{"formula": "a free-standing (010) film of 8 cation layers cut from antipolar orthorhombic (Pbca) HfO2", "case": "indexed on a 10.0 × 5.2 × 5.0 Å cell, bare", "xc": "one-shot HSE06 on r2SCAN+rVV10 orbitals and geometries", "remark": "not checked against measurements; the k-mesh can miss a band edge", "bulk-referenced electron affinity (average of the two surfaces) [eV]": 3.88}
{"formula": "isolated slab with 6 metal-atom layers built from bulk P42/nmc Hf0.5Zr0.5O2 in the (001) orientation", "case": "indexed on a 3.6 × 3.6 × 5.2 Å cell, Hf and Zr in alternate planes, with 2 NH3 taken up on each face per 26 Å² cell", "xc": "HSE06 on r2SCAN+rVV10 geometries", "remark": "not checked against measurements; it may have no barrier to the lower form; sensitive to the arrangement of H; only metastable; the k-mesh can miss a band edge", "bulk-referenced electron affinity (average of the two surfaces) [eV]": -0.61}